Computed values

According to r²SCAN, La2BaO4 (Cmcm, orthorhombic) has a mean Bader effective charge Q_B of Ba of 1.53 e, a mean Bader effective charge Q_B of La of 2.06 e and a mean Bader effective charge Q_B of O of -1.41 e.
At the r²SCAN level, RuZr3O (Cmcm, orthorhombic) shows a mean Bader effective charge Q_B of Zr of 1.32 e, a mean Bader effective charge Q_B of Ru of -2.44 e and a mean Bader effective charge Q_B of O of -1.50 e.
According to r2SCAN with spin–orbit coupling, Na(CH4ON2)Cl·H2O (C2, monoclinic) has a r²SCAN bandgap including SOC of 5.62 eV.
At the r²SCAN level, Nd2CaS2F4 (I4/mmm, tetragonal) shows an average volume per atom of 16 A^3/atom.
According to r²SCAN, Sn2Zn2Sr (I4/mmm, tetragonal) has a real part of the dielectric function at 633 nm of -2.1 and a dielectric loss factor ε″ at 633 nm wavelength of 20.
According to r²SCAN, AlPt3Ti (C2/c, monoclinic) has a D(E_F) with spin-orbit interaction of 0.38 per eV per atom and an E_coh (SOC) of 5.71 eV/atom.
At the r²SCAN level, Sc8PSe4S3 (R-3m, rhombohedral) shows a N_3d(E_F) of Sc in states/(eV·Sc atom) of 0.83, a N_3p(E_F) of P in states/(eV·P atom) of 0.045, a N_4p(E_F) of Se in states/(eV·Se atom) of 0.075 and a N_3p(E_F) of S in states/(eV·S atom) of 0.040.
According to r2SCAN+U, Ba2MgMo4P8O28 (P1, triclinic) has a magnetic moment of 0.1 μB/atom.
At the r²SCAN level, Sr2GdCu2RuO8 (P4/mbm) shows a shear modulus μ of 74.9 GPa, a Young's modulus of 192 GPa, a Poisson's ratio (μ) of 0.28, a crystallographic density D_x of 6.74 g/cm^3, a bulk modulus B of 145 GPa and a universal anisotropy factor A_U of 0.57. When Sr2GdCu2RuO8 (tetragonal, P4/mmm) is measured, the bulk modulus is 147 GPa (powder, Birch-Murnaghan fit to 32 GPa, with pressure derivative 8.5, synchrotron XRD).
At the r²SCAN level, Zn2Mn3N (P4132, cubic) shows a formation energy of -0.3 eV/atom.
At the r2SCAN+rVV10 level, Zr6Ba2BCl17 (I4/m, tetragonal) shows a nearest-neighbour Zr–B distance of 2.29 Å, a nearest-neighbour Zr–Cl distance of 2.54 Å and a nearest-neighbour Ba–Cl distance of 3.15 Å.
According to r²SCAN, Al4OsAcSi2 (P4/mmm, tetragonal) has an unscreened Drude plasma energy of 3.67 eV, a minimum unscreened ħω_p over polarizations of 2.93 eV, a position of the lowest plasmon resonance of 15.17 eV, a fraction of incident sunlight absorbed by an opaque specimen of 45 %, a visible light transmission (VLT) through a 10 nm film of 23 % and a hyperbolic bandwidth of 0.00 eV.
According to r²SCAN, LiNa2CsF4 (Cmcm, orthorhombic) has a formation energy of -2.9 eV/atom.
At the r²SCAN level, Pt6FeY (P4/mmm, tetragonal) shows a nearest-neighbour Fe–Pt distance of 2.73 Å, a Pt–Pt nearest-neighbor distance of 2.73 Å and a nearest-neighbour Y–Pt distance of 2.83 Å.
At the r²SCAN level, Hf8C3P2N3 (P-3m1) shows a nearest-neighbour Hf–C distance of 2.25 Å, a nearest-neighbour Hf–N distance of 2.26 Å and a nearest-neighbour Hf–P distance of 2.59 Å.
According to r²SCAN, AlWNbTi (P4mm, tetragonal) has a shear modulus μ of 73.6 GPa, a Young's modulus of 193 GPa, a Poisson's ratio (μ) of 0.31, a crystallographic density D_x of 8.87 g/cm^3, a bulk modulus B of 169 GPa and a universal anisotropy factor A_U of 0.06.
According to r²SCAN, Zn8AgCu4 (I4/mmm, tetragonal) has an incompressibility of 110 GPa.
At the r²SCAN level, SnMoV2 (P4/mmm, tetragonal) shows an absorption cross section per unit volume of a small sphere in water from 400 to 700 nm of 8.8 μm²/μm³ and an absorption cross section per unit volume of a small sphere in water from 700 to 1350 nm of 3.9 μm²/μm³.
According to r²SCAN, Nb12Ge3As (Pmmm, orthorhombic) has an interband ε_2 at 0.5 eV of 81, an interband ε_2 at 0.75 eV of 54, an interband ε_2 at 1 eV of 42, an interband ε_2 at 1.25 eV of 42, an interband ε_2 at 1.5 eV of 41 and an interband ε_2 at 2 eV of 27.
At the r2SCAN with spin–orbit coupling level, La4N2Te3 (C2/m, monoclinic) shows a r²SCAN bandgap including SOC of 1.02 eV.
According to r²SCAN, Zn6Au2Ba (P4/mmm, tetragonal) has a theoretical E_g of 0.0 eV.
According to r²SCAN, W3U2Si4 (P21/c, monoclinic) has an elastic tensor component C44 of 90.5 GPa, an elastic tensor component C55 of 101 GPa, an elastic tensor component C66 of 116 GPa, an elastic tensor component C15 of -17.1 GPa, an elastic tensor component C25 of -4.3 GPa and an elastic tensor component C35 of 17.9 GPa.
According to r2SCAN+rVV10, Ba2Te3 (I41/amd) has a mean Bader effective charge Q_B of Ba of 1.38 e and a mean Bader effective charge Q_B of Te of -0.92 e.
At the r2SCAN+rVV10 level, Ge2Sb2Se5 (P-3m1) shows a 4s-projected electron count per Ge site in the occupied bands of 1.9, a centroid of the occupied Ge 4s PDOS (E_VBM = 0) of -7.26 eV, a 4p-projected electron count per Ge site in the occupied bands of 1.9, a 5s-projected electron count per Sb site in the occupied bands of 1.9, a centroid of the occupied Sb 5s PDOS (E_VBM = 0) of -8.93 eV and a 5p-projected electron count per Sb site in the occupied bands of 2.5.